With r²SCAN, we obtain for Pt₂Ba (P6/mmm, No. 191) a Ba 5p PDOS per atom integrated over occupied states of 6.0, an E_F-referenced center of mass of the occupied Ba 5p partial DOS of -12.63 eV, a Pt 5d PDOS per atom integrated over occupied states of 9.2 and an E_F-referenced center of mass of the occupied Pt 5d partial DOS of -2.39 eV.
With r²SCAN+rVV10, we obtain for Bi₂CdSr (I4/mmm, No. 139) an average Bader charge of Sr of 1.38 e, an average Bader charge of Cd of 0.15 e and an average Bader charge of Bi of -0.76 e.
With r²SCAN+rVV10, we obtain for C₁₄H₁₀CuN₆O₄ (Cc, No. 9) an energy separation between the spin-up and spin-down valence band maxima of 0.48 eV and a spin splitting between the conduction band edges of 1.29 eV.
Calculations on the 119Sn Mössbauer spectrum of KTlSn2Br6 (R3) with r²SCAN+rVV10 yield a mean isomer shift δ with respect to CaSnO₃ or SnO₂ of 3.85 mm/s.
Calculations on NiCsS (C2/m, No. 12) with r²SCAN+rVV10 yield a V/N of 26.0 Å3/atom.
Calculations on Tc₂Sr₂Ge₂N (C2/m, No. 12) with r²SCAN yield a Tc 4d PDOS per atom integrated over occupied states of 6.1, an E_F-referenced center of mass of the occupied Tc 4d partial DOS of -2.43 eV, a Ge 4s PDOS per atom integrated over occupied states of 1.6, an E_F-referenced center of mass of the occupied Ge 4s partial DOS of -8.72 eV, a Ge 4p PDOS per atom integrated over occupied states of 3.3 and an E_F-referenced center of mass of the occupied Ge 4p partial DOS of -2.60 eV.
Calculations on CuSr₂Cl₆ (P2₁/c, No. 14) with r²SCAN+rVV10 yield an E_hull of 6 meV atom⁻¹, an E_coh per atom of 3.98 eV/atom and a density ρ of 3.42 g/cc.
With r²SCAN+U, we obtain for FeK₃O₄ (Pnma, No. 62) a μ_0M of 0.26 T.
With r²SCAN+rVV10, we obtain for Tl3Sm3HfS8 (R-3m) (remark: 4f levels left out) an E_hull of 31 meV atom⁻¹, a density ρ of 6.03 g/cc and a heat of formation with spin-orbit effects included of -1.680 eV/atom.
With r²SCAN+rVV10 shifted to the HSE06 gap, we obtain for HgNaFrSe₂ (Cmme, No. 67) a long-wavelength index of refraction of 2.19, an optical dielectric constant of 4.78, a refractive index n (λ = 589 nm) of 2.32, a static electronic birefringence of 0.231, a birefringence at 589 nm of 0.282 and an Abbe coefficient of 11.
Calculations on YRhC2 (Amm2) with r²SCAN yield a Fermi-level DOS projected onto Y 4d orbitals (per eV per Y atom) of 0.19, a Fermi-level DOS projected onto Rh 4d orbitals (per eV per Rh atom) of 0.28 and a Fermi-level DOS projected onto C 2p orbitals (per eV per C atom) of 0.093.
With r²SCAN, we obtain for Sr3Pd2Au2Sn4 (Immm) an interband ε_2 at 3 eV of 6.5 and an interband ε_2 at 5 eV of 5.6.
Calculations on PtNi₄Fe (Cmmm, No. 65) with r²SCAN yield an unscreened plasma energy of the conduction electrons of 5.98 eV, a lowest bare plasma energy over all polarisations of 5.83 eV, a plasmonic FOM (−Re ε/Im ε) at 633 nm of 0.39, a solar absorptance at zero transmittance of 30 %, a daylight transmission at 10 nm thickness of 16 % and a spectral width of the hyperbolic regime of 0.00 eV.
Calculations on the 193Ir Mössbauer spectrum of Ir₅Sc₂Ge (Pbam, No. 55) with r²SCAN yield a mean IS (vs. metallic Ir) of 0.23 mm/s.
Calculations on 2H-CrSe₂ with r²SCAN yield a ⟨μ_spin(Cr)⟩ including induced moments of 1.65 μB.
Calculations on BiInCa₂Sb (P2₁/m, No. 11) with r²SCAN+rVV10 yield an elastic modulus c46 of 2.1 GPa.
With r²SCAN+rVV10, we obtain for GaCuBa (P-1, No. 2) a maximum ρλ over the transport axes of 48.2 ×10⁻¹⁶ Ω m² and a degree of spin polarization of the current of -9 %.
With r²SCAN+rVV10, we obtain for Ag₂TlCs₂Br₇ (I4/mmm, No. 139) an interband ε_2 at 3 eV of 0.14 and an interband ε_2 at 5 eV of 1.2.
Calculations on Mn₃O₄F₂ (C2/m, No. 12) with r²SCAN+U yield an energy separation between the spin-up and spin-down valence band maxima of 0.04 eV and a spin splitting between the conduction band edges of 1.44 eV.
With r²SCAN+rVV10, we obtain for SnTl₂RbBr₅ (Cmcm, No. 63) an electric field gradient V_zz at Sn of 3.14 ×10²¹ V/m² and an asymmetry parameter of the electric field gradient at Sn of 0.37.
With r²SCAN+rVV10, we obtain for AuCa₈As₅ (I-4, No. 82) an average Bader charge of Ca of 1.39 e, an average Bader charge of Au of -1.15 e and an average Bader charge of As of -2.00 e.
Calculations on K₂MnO₆H₆ (R-3, No. 148) with r²SCAN+U yield an enthalpy of formation of -1.48 eV/atom.
With HSE06, we obtain for K2Zn5P4 (Cmcm) a calculated band gap of 1.67 eV.
Calculations on ScCmO₃ (Pnma, No. 62) with r²SCAN yield a spacing between the uppermost valence band and the next one of like spin of 0.00 eV.
Calculations on Rb3V5O14 (P31m) with r²SCAN yield an electric field gradient V_zz at Rb of -2.96 ×10²¹ V/m², an asymmetry parameter of the electric field gradient at Rb of 0.78, an absolute value of eQV_zz/h at the rubidium nucleus of 9.56 MHz and a highest Rb NQR frequency of 5.24 MHz.
Calculations on C16H12Cd3N2O16 (P-1) with r²SCAN+rVV10 yield a NN H–O separation of 0.99 angstrom, a NN H–C separation of 1.08 angstrom, a NN C–O separation of 1.25 angstrom, a NN N–C separation of 1.33 angstrom, a first-neighbor distance r(C–C) of 1.39 angstrom and a NN Cd–O separation of 2.23 angstrom.
With r²SCAN, we obtain for ZnSrGe (P6₃/mmc, No. 194) an absolute value of eQV_zz/h at the germanium nucleus of 6.40 MHz and a highest Ge NQR frequency of 1.07 MHz.
Calculations on Au₅Y₂F₂₁ (P2/c, No. 13) with r²SCAN yield an electric field gradient V_zz at Y of -5.97 ×10²¹ V/m² and an asymmetry parameter of the electric field gradient at Y of 0.27.
With r²SCAN+rVV10, we obtain for C₆H₅Cl₃KNO₅Ru (P-1, No. 2) an absolute value of eQV_zz/h at the ruthenium nucleus of 36.7 MHz, a highest Ru NQR frequency of 10.8 MHz, an electric field gradient V_zz at N of -2.70 ×10²¹ V/m², an asymmetry parameter of the electric field gradient at N of 0.16, an absolute value of eQV_zz/h at the nitrogen nucleus of 1.34 MHz and a highest N NQR frequency of 1.06 MHz.
With r²SCAN+rVV10, we obtain for CuLaBaTeSeS (Pnma, No. 62) an electron effective mass of 0.68 m₀.
Calculations on MnP-type WP with r²SCAN yield a Bader volume averaged over W sites of 13.7 Å³ and a Bader volume averaged over P sites of 15.3 Å³.
Calculations on SnRu₅Sc₂B₂ (P4/mbm, No. 127) with r²SCAN yield a maximum ρλ over the transport axes of 23.4 ×10⁻¹⁶ Ω m².